Calculated properties

compound, method, remark, ΔE_ZPE upon adsorption [eV], Δφ on adsorption at 1.33 nm² per adsorbate [eV]
Co(CH2CHCH2)(CO)3 adsorbed on the Co (0001) facet, rev-vdW-DF2, a ligand is bound by another atom than usual, -0.13, -0.20